Computed values

Calculations on rhombohedral In2Ga3As2Sb3 [R3m] ((10-10) biaxial strain, ε = +0.5%) with optB88-vdW yield a computed energy gap of 0.00 eV. When unstrained AlN (zinc blende, F-43m) is measured, the band gap is 5.34 eV (indirect). With DD-r2SCANH, we obtain for zinc-blende AlN (+2.25% shear, axes [110] and [001]) a computed energy gap of 5.35 eV. With HSE06, we obtain for tetragonal BiSeO [I4/mmm] a computed energy gap of 1.08 eV. With HSE06, we obtain for monoclinic BaSrAu2Si4P6 [Pm] a computed energy gap of 1.32 eV. With M06, we obtain for monoclinic Zn3CdHg2Se4Te2 [Cm] a computed energy gap of 0.55 eV. With MS2, we obtain for KLiIn2Se4 [I-4] a computed energy gap of 1.86 eV. Calculations on BaCdSn2Te4 [P2/m] with HISS+SOC yield a computed energy gap of 0.00 eV. With HSE06, we obtain for hexagonal TiHf2B6 [P6/mmm] a computed energy gap of 0.00 eV. With evGW0@r2SCAN, we obtain for IrPS [P213] (+3.6% uniaxial strain along [001]) a computed energy gap of 2.27 eV. With HSE06, we obtain for TiTaNbIr [F-43m] (-1.5% biaxial strain in the (001) plane) a computed energy gap of 0.00 eV. With HSE06, we obtain for BiGaO3 [Cm] a computed energy gap of 3.45 eV. With PBE0, we obtain for orthorhombic ScGaAl2N4 [Cmmm] (ε_[100] = +1.2%, uniaxial) a computed energy gap of 4.17 eV.